WTi3Si3Ge (Pm) / DFT-r2SCAN / density of states within about 0.2 eV of the Fermi level 0.450 states/eV per atom
TiMoCN (R3m) / MACE-MPA-0 (machine-learned potential) / formation energy -0.78 eV/atom
HfSi2O6 (C222) / DFT-HSE06 / theoretical band gap 6.60 eV
Fe2Co2BC (Pm), +3% axial strain along [100] at fixed cross-section / DFT-PBEsol / density of states within about 0.2 eV of the Fermi level 0.885 states/eV per atom / spin polarisation near the Fermi level -55.00 % / largest spin moment on one atom 1.768 μB / uniaxial stress, positive in tension 9.476 GPa
intermetallic Ag2CoSn (Pm), magnetic ordering: ferromagnetic / DFT (LDA) / density of states within about 0.4 eV of the Fermi level 0.805 states/eV per atom / spin polarisation near the Fermi level -53.22 % / largest spin moment on one atom 1.258 μB
zirconium diselenide (P42/nmc) / PBE+D3(BJ) / density 5.892 g/cm³ / mean distance to the nearest neighbour 2.678 Å / lattice constant a 4.602 Å / lattice constant c 6.630 Å / shortest distance from Zr to another atom 2.678 Å; vs measured: ZrSe2 (hexagonal, P-3m1): density 5.48 g/cm³
niobium titanium silicide NbTiSi2 (Pmmm) / PET-OMat-S (machine-learned potential) / formation energy -0.44 eV/atom
Hf2SnSiO8 (I-4m2), (001) plane strained biaxially by +3%, remaining dimensions unchanged / DFT (LDA) / hole mass (harmonic mean over directions) 3.008 m_e / energy relative to the unstrained cell 28.85 meV/atom / mean in-plane stress, positive in tension 12.20 GPa